crystal & case & theory & remark & result \\
\hline
aniline adsorbed on bare anatase TiO2(101) & coverage 0.86 per nm², intact & r²SCAN+rVV10 & - & electronic adsorption energy ΔE$_{ads}$, exothermic negative -1.46 eV \\
SiH3(NMe2) adsorbed on a free monolayer of MoS2 & coverage 0.72 per nm², intact & HSE06-D3//r²SCAN+rVV10 & not checked against measurements & electronic adsorption energy ΔE$_{ads}$, exothermic negative -0.64 eV \\
CH$_3$NH$_2$ adsorbed on the Co/Si termination of CoSi$_2$(110) & - & rev-vdW-DF2 & this method missed its lab check & adsorbate binding energy (negative = attractive) -1.21 eV; energy of formation from CH$_4$(g), NH$_3$(g) and H$_2$(g) -0.17 eV \\
pyridine adsorbed on a free monolayer of WSe2 & molecularly adsorbed at 0.66 per nm² & rev-vdW-DF2//r²SCAN+rVV10 & not checked against measurements & electronic adsorption energy ΔE$_{ads}$, exothermic negative -0.42 eV \\
cyclo[CH2CH2CH2CH2CH2] adsorbed on N/Ti-terminated TiN(100) & - & optB88-vdW//rev-vdW-DF2 & the same calculation in rev-vdW-DF2 missed its lab check & adsorbate binding energy (negative = attractive) -0.58 eV; energy of formation from CH$_4$(g) and H$_2$(g) 2.89 eV \\
HCl adsorbed on bare β-Si3N4(0001) & coverage 0.67 per nm², intact & CCSD(T)-corrected RPA+rSE//r²SCAN+rVV10 & not checked against measurements; the surface is metastable, as it has a lower form; at best metastable, as a reacted form is lower in r2SCAN+rVV10 & electronic adsorption energy ΔE$_{ads}$, exothermic negative -0.69 eV \\
NH2 adsorbed on Si0.5Ge0.5(100), with OH on each dimer's Si and H on its Ge, on alternate sides of the row & coverage 0.82 per nm², intact & r²SCAN+rVV10 & not checked against measurements; one random arrangement of the alloy; at best metastable, as a reacted form is lower in r2SCAN+rVV10; a bond of the surface opens & electronic adsorption energy ΔE$_{ads}$, exothermic negative -2.14 eV \\
hydroxylated monoclinic HfO$_2$(-111) (2.3 terminal OH and 2.3 bridging OH per nm²) with adsorbed HCl & molecularly adsorbed at 0.76 per nm² & RPA@PBEsol//r²SCAN+rVV10 & not checked against measurements; at best metastable, as a reacted form is lower in r2SCAN+rVV10 & electronic adsorption energy ΔE$_{ads}$, exothermic negative -0.45 eV \\